First-principles data

Q: What does PBEsol on HSE06 geometries give for Cl on O's site next to N on O's site in monoclinic ZrO2 (space group P21/c) (charge -1, spin 1/2, on the O site with 4 Zr at a mean 2.21 Å and the O site with 3 Zr at a mean 2.09 Å, about C1 symmetry, nucleus: Zr with 7 O at 2.06 to 2.28 Å, 3.11 Å from the atom with the most spin) (remark: not checked against measurements)?
A: The ⁹¹Zr quadrupole coupling constant CQ is -7.94 MHz.